| Crystal | Symmetry | Case | Method | Remark | Cleavage energy [J/m2] |
|---|---|---|---|---|---|
| Bi4S3Te3 | C2/m | nanosheet, N = 2 layers | DFT-LDA | - | 0.2 |
| BiSbS3 | C2/m | sheet, 2 layers | PET-OMAD-S+D3(BJ) (machine-learned potential) | - | 0.6 |
| CdPSe3 | R-3 | sheet, 2 layers | DFT-LDA | - | 0.2 |
| ZrSSe | R3m | sheet, 2 layers | DFT-LDA | - | 0.3 |
| AgAlCl4 | C2/m | sheet, 3 layers | PET-OMat-S+D3(BJ) (machine-learned potential) | - | 0.2 |
| MoSSe | P-3m1 | sheet, 1 layer | PET-MAD-S 1.6+D3(BJ) (machine-learned potential) | - | 0.4 |
| titanium molybdenum vanadium telluride TiMo2VTe8 | Pm | nanosheet, 1-layer-thick film | DFT-LDA | - | 0.4 |
| BiSb5Se3Te6 | Cm | sheet, 2 layers | PET-OMat-S+D3(BJ) (machine-learned potential) | - | 0.4 |
| Ti4N4Cl3Br | Fmm2 | nanosheet, 1-layer-thick film | vdW-DF2 | - | 0.3 |
| Sn2SSe | P21/m | nanosheet, 1-layer-thick film | DFT-LDA | - | 0.4 |
| Li2Mo6P3Cl3 | Pm | nanosheet, N = 2 layers | PBE+D3(BJ) | doubtful | 0.4 |
| lead tin oxide PbSnO2 | P21/m | nanosheet, 1-layer-thick film | rev-vdW-DF2 | - | 0.3 |
| PbSnS2 | P21/m | sheet, 2 layers | rev-vdW-DF2 | - | 0.4 |
| PdSeO3 | P21/m | nanosheet, 1-layer-thick film | rev-vdW-DF2 | - | 0.4 |
| In2SeS | Cm | nanosheet, N = 2 layers | PBE+D3(BJ) | - | 0.3 |
| indium scandium telluride InScTe3 | Cm | nanosheet, N = 2 layers | SevenNet-l3i5+D3(BJ) (machine-learned potential) | - | 0.4 |
| Sb4S3Te3 | C2/m | sheet, 1 layer | PET-MAD-S 1.6+D3(BJ) (machine-learned potential) | - | 0.3 |
| alpha-Bi2Se3 | - | nanosheet, 1-layer-thick film | SevenNet-l3i5+D3(BJ) (machine-learned potential) | - | 0.4 |
| 1T-SnSSe | - | nanosheet, N = 3 layers | PBE+D3(BJ) | - | 0.4 |
| TlGaSeTe | P-3m1 | nanosheet, 1-layer-thick film | PBE+D3(BJ) | - | 0.3 |
| 3R-MoS2 | R3m | sheet, 3 layers | PET-OMAD-S+D3(BJ) (machine-learned potential) | - | 0.9 |
| Sb2Se3 | Pnma | nanosheet, N = 2 layers | PBE+D3(BJ) | - | 0.6 |
| InGaSe2 | Pmn21 | sheet, 2 layers | MACE-MPA-0+D3(BJ) (machine-learned potential) | - | 0.3 |
| skippenite (Bi2Se2Te) | R-3m | nanosheet, N = 2 layers | PET-OMAD-S+D3(BJ) (machine-learned potential) | - | 0.7 |